DFT results

Within PBE, Er2Ni2AlGe4 (Cmce) is found to have a unit cell dimension a of 5.613 angstrom, a unit cell dimension b of 14.78 angstrom and a c lattice constant of 7.401 angstrom.